Computed values

[PBEsol on r²SCAN geometries] hexagonal tantalum disilicide (TaSi2) (P6_222), vacancy-mediated Cr diffusion, substitutional on the Ta site, paired with V_Ta: magnetic moment of Cr at the transition state = 0 μ_B